DFT results

Q: What does DFT-PBE give for SrRhSn₂ (Cmcm, no. 63)?
A: The net moment is 0.0 μB/atom.